Q: What does r²SCAN give for NiCoS4 (P21/c, monoclinic)?
A: The volumetric mass density is 4.61 g cm⁻³, the cohesive energy per atom is 3.96 eV atom⁻¹ and the N(EF) is 0.27 per eV per atom.